Computed values

amorphous ternary oxide containing gallium and zinc in a mole ratio of 5 to 1, O atom (neighbours Ga at 1.83 Å (which has 4 O), Ga at 1.92 Å (4 O), Ga at 1.96 Å (5 O), Zn at 2.39 Å (5 O); 3.71 Å from the defect) at an O vacancy (charge +2; the missing O was bonded to 3 Ga; nearest metals Ga at 1.9 Å, Ga at 2.6 Å, Ga at 2.8 Å, Ga at 3.0 Å and Ga at 3.0 Å) by LAK with a full core hole on r²SCAN geometries (remark: such values missed their lab check; a learned potential made the glass; includes a lasting rearrangement of the glass) -> shift of the onset of the O K-edge absorption (relative to the same atom without the defect) 0.76 eV, shift of the centroid of the O K-edge absorption (relative to the same atom without the defect) 0.11 eV
amorphous In-Ga-Zn-O (In:Ga:Zn = 1:3:2), O atom (neighbours Zn at 1.87 Å (which has 4 O), Zn at 1.97 Å (4 O), In at 2.03 Å (5 O); 3.18 Å from the defect) at an O vacancy (charge +2; the missing O was bonded to 2 In and 2 Zn; nearest metals In at 2.0 Å, In at 2.2 Å, Zn at 2.7 Å, Zn at 3.2 Å and Zn at 3.7 Å) by r²SCAN with a full core hole (remark: such values missed their lab check; a learned potential made the glass) -> shift of the onset of the O K-edge absorption (relative to the same atom without the defect) -0.11 eV, shift of the centroid of the O K-edge absorption (relative to the same atom without the defect) 0.36 eV
amorphous ternary oxide containing gallium and zinc in a mole ratio of 1 to 2, O atom (neighbours Ga at 1.82 Å (which has 4 O), Ga at 1.89 Å (4 O), Ga at 1.91 Å (4 O); 2.5 Å from the defect) at an O vacancy (charge +2; the missing O was bonded to 2 Ga and 2 Zn; nearest metals Zn at 2.1 Å, Ga at 2.2 Å, Ga at 2.5 Å, Zn at 2.6 Å and Zn at 3.1 Å) by r²SCAN with a full core hole (remark: such values missed their lab check; a learned potential made the glass; includes a lasting rearrangement of the glass) -> shift of the onset of the O K-edge absorption (relative to the same atom without the defect) 0.21 eV, shift of the centroid of the O K-edge absorption (relative to the same atom without the defect) -0.05 eV
amorphous In-Ga-Zn-O (In:Ga:Zn = 1:4:1), O atom (neighbours Ga at 1.85 Å (which has 4 O), Ga at 1.91 Å (5 O), Ga at 2.05 Å (5 O); 2.34 Å from the defect) at an O vacancy (charge +2; the missing O was bonded to 1 In and 2 Ga; nearest metals Ga at 2.1 Å, Ga at 2.3 Å, Ga at 2.5 Å, In at 2.9 Å and Ga at 2.9 Å) by r²SCAN with half a core hole (remark: such values missed their lab check; a learned potential made the glass) -> shift of the onset of the O K-edge absorption (relative to the same atom without the defect) -0.79 eV, shift of the centroid of the O K-edge absorption (relative to the same atom without the defect) -0.30 eV
amorphous InGaZnO4 of low density (5.53 g/cm³), O atom (neighbours Zn at 1.83 Å (which has 3 O), Ga at 1.84 Å (4 O), In at 2.15 Å (6 O); 3.07 Å from the defect) at an O vacancy (charge +2; the missing O was bonded to 1 Ga and 3 Zn; nearest metals Ga at 2.3 Å, Zn at 2.6 Å, Zn at 3.1 Å, Zn at 3.5 Å and Ga at 3.6 Å) by LAK with a full core hole on r²SCAN geometries (remark: such values missed their lab check; a learned potential made the glass) -> shift of the onset of the O K-edge absorption (relative to the same atom without the defect) -1.04 eV, shift of the centroid of the O K-edge absorption (relative to the same atom without the defect) -0.27 eV
amorphous In-Ga-Zn-O (In:Ga:Zn = 1:2:1), O atom (neighbours Ga at 1.80 Å (which has 4 O), Ga at 1.97 Å (5 O), Zn at 2.03 Å (4 O), Zn at 2.49 Å (5 O); 2.17 Å from the defect) at an O vacancy (charge +2; the missing O was bonded to 2 Ga and 2 Zn; nearest metals Ga at 2.1 Å, Zn at 2.2 Å, Zn at 2.5 Å, Ga at 2.6 Å and Ga at 3.4 Å) by LAK with a full core hole on r²SCAN geometries (remark: such values missed their lab check; a learned potential made the glass) -> shift of the onset of the O K-edge absorption (relative to the same atom without the defect) -0.55 eV, shift of the centroid of the O K-edge absorption (relative to the same atom without the defect) -0.65 eV
amorphous ternary oxide containing indium and gallium in a mole ratio of 2 to 1, hydroxyl's O at interstitial H (charge +1) by r²SCAN with a full core hole (remark: such values missed their lab check; a learned potential made the glass; some sites include a lasting rearrangement of the glass) -> shift of the onset of the O K-edge absorption (relative to the same atom without the defect, mean over the 11 sites where it's bonded to 3 In) 1.99 eV, shift of the onset of the O K-edge absorption (relative to the same atom without the defect, mean over the 3 sites where it's bonded to 1 In and 1 Ga) 1.64 eV, shift of the onset of the O K-edge absorption (relative to the same atom without the defect, mean over the 7 sites where it's bonded to 1 In and 2 Ga) 1.73 eV, shift of the centroid of the O K-edge absorption (relative to the same atom without the defect, mean over 33 sites) 0.90 eV, shift of the centroid of the O K-edge absorption (relative to the same atom without the defect, lowest of 33 sites) 0.30 eV, shift of the centroid of the O K-edge absorption (relative to the same atom without the defect, highest of 33 sites) 1.42 eV
amorphous ternary oxide containing indium and zinc in a mole ratio of 1 to 2, O atom (neighbours Zn at 1.89 Å (which has 4 O), Zn at 1.90 Å (4 O), In at 2.19 Å (5 O); 3.12 Å from the defect) at an O vacancy (charge 0; the missing O was bonded to 2 In and 2 Zn; nearest metals Zn at 1.5 Å, Zn at 1.6 Å, In at 2.3 Å, In at 2.6 Å and Zn at 2.9 Å) by LAK with a full core hole on r²SCAN geometries (remark: such values missed their lab check; a learned potential made the glass) -> shift of the onset of the O K-edge absorption (relative to the same atom without the defect) -0.37 eV, shift of the centroid of the O K-edge absorption (relative to the same atom without the defect) 0.09 eV
amorphous ternary oxide containing gallium and zinc in a mole ratio of 1 to 5, O atom (neighbours Zn at 1.83 Å (which has 4 O), Zn at 1.90 Å (4 O), Zn at 1.90 Å (4 O); 3.15 Å from the defect) at an O vacancy (charge 0; the missing O was bonded to 4 Zn; nearest metals Zn at 1.4 Å, Zn at 1.9 Å, Zn at 1.9 Å, Ga at 3.3 Å and Zn at 3.5 Å) by LAK with a full core hole on r²SCAN geometries (remark: such values missed their lab check; a learned potential made the glass) -> shift of the onset of the O K-edge absorption (relative to the same atom without the defect) -0.28 eV, shift of the centroid of the O K-edge absorption (relative to the same atom without the defect) 0.00 eV
amorphous ternary oxide containing indium and zinc in a mole ratio of 1 to 5, O atom (neighbours Zn at 1.89 Å (which has 4 O), Zn at 1.95 Å (4 O), Zn at 1.98 Å (4 O), Zn at 2.05 Å (4 O); 3.9 Å from the defect) at an O vacancy (charge +2; the missing O was bonded to 2 In and 2 Zn; nearest metals In at 2.2 Å, Zn at 2.2 Å, In at 2.4 Å, Zn at 2.5 Å and Zn at 3.2 Å) by r²SCAN with half a core hole (remark: such values missed their lab check; a learned potential made the glass; the structure isn't a minimum in HSE06) -> shift of the onset of the O K-edge absorption (relative to the same atom without the defect) 0.30 eV, shift of the centroid of the O K-edge absorption (relative to the same atom without the defect) 0.02 eV
amorphous In-Ga-Zn-O (In:Ga:Zn = 3:1:1), O atom (neighbours Ga at 1.98 Å (which has 4 O), In at 2.05 Å (4 O), In at 2.06 Å (5 O), Zn at 2.11 Å (4 O); 1.87 Å from the defect) at an O vacancy (charge +2; the missing O was bonded to 3 In and 1 Zn; nearest metals Zn at 2.1 Å, In at 2.3 Å, In at 2.4 Å, In at 2.6 Å and Ga at 3.8 Å) by LAK with a full core hole on r²SCAN geometries (remark: such values missed their lab check; a learned potential made the glass) -> shift of the onset of the O K-edge absorption (relative to the same atom without the defect) 0.37 eV, shift of the centroid of the O K-edge absorption (relative to the same atom without the defect) -0.16 eV
amorphous In-Ga oxide (In:Ga = 1:5), O atom (neighbours Ga at 1.86 Å (which has 4 O), Ga at 1.93 Å (4 O), Ga at 1.94 Å (4 O); 2.1 Å from the defect) at an O vacancy (charge +2; the missing O was bonded to 3 Ga; nearest metals Ga at 2.0 Å, Ga at 2.2 Å, Ga at 2.3 Å, Ga at 3.2 Å and Ga at 3.9 Å) by LAK with a full core hole on r²SCAN geometries (remark: such values missed their lab check; a learned potential made the glass) -> shift of the onset of the O K-edge absorption (relative to the same atom without the defect) -0.12 eV, shift of the centroid of the O K-edge absorption (relative to the same atom without the defect) -0.35 eV